[transition-state theory on ωB97M-V//r2SCAN+rVV10] amorphous SiO2 with 4.1 OH per 100 Å² of surface, bis(2,4-dimethylpentadienyl)ruthenium adsorbed on a full inhibitor layer of bis(dimethylamino)dimethylsilane (bound by SiMe2(NMe2)2 + H* → SiC4H12N* + C2H7N; 2.1 per nm²), lateral cell area 1.45 nm², under 10 Pa of gas (remark: not checked against measurements; one patch of a glass that a learned potential made; the slab has a lower form; with estimated vibrations): log10 of the equilibrium fractional coverage by the intact molecule, ignoring reactions (250 °C) = -6.4
[DFT-r2SCAN] amorphous InGaZnO4, In atom (with a share of the trapped electrons; neighbours O at 2.18, 2.24 and 2.40 Å; nearest metal Ga at 2.77 Å; 2.56 Å from the defect) at an O vacancy holding one H (charge -1; as H on metal; the missing O was bonded to 1 In, 1 Ga and 1 Zn; nearest metals Ga at 1.8 Å, Zn at 2.1 Å, In at 2.6 Å, Zn at 2.7 Å and Zn at 3.3 Å) (remark: such values missed their lab check, which had only other elements; a learned potential made the glass; it may ionize in a larger cell; metals trap two of the electrons, and in HSE06 such forms are almost never as stable as charge +1; includes a lasting rearrangement of the glass): quadrupole coupling C_Q of ¹¹⁵In = -347 MHz, field-gradient asymmetry η = 0.78